First-principles data

r2SCAN meta-GGA predicts that a (001)-oriented AlNaSi surface (space group P4/nmm, no. 129) has a surface energy of 0.27 J m⁻².
r2SCAN meta-GGA predicts that a (110)-oriented BeCaSi surface (space group I4_1md, no. 109) has a surface energy of 1.05 J m⁻².
r2SCAN meta-GGA predicts that a (0001)-oriented ZnCaSi surface (space group P-6m2, no. 187) has a surface energy of 0.98 J m⁻².
r2SCAN+rVV10 gives the (001) surface of LaB2N3 (space group C2221) a surface energy of 1.52 J m⁻².
r2SCAN meta-GGA gives a (111)-oriented AlZn2Zr surface (space group P4/mmm, no. 123) a surface energy of 1.83 J m⁻².
r2SCAN meta-GGA predicts that a (110)-oriented VZrP surface (space group Pnma, no. 62) has a surface energy of 2.34 J m⁻².
r2SCAN+rVV10 predicts that the (20-21) surface of ThRh3Si2 (space group P6/mmm) has a surface energy of 1.92 J m⁻².
r2SCAN+rVV10 gives the (0001) surface of Th2N3H (space group P3m1) (remark: may be polar) a surface energy of 1.72 J m⁻².